Computed values

compound  theory  remark  work of separation [J/m²]
tetragonal ditantalum silicide (101) grown on monoclinic neodymium disulfide (100)  r2SCAN+rVV10  this method failed a lab check: work of separation  1.89
Pnma SrNbO3(100) on R-3m CdCN2(11-20)  r2SCAN+rVV10  this method failed a lab check: work of separation  1.43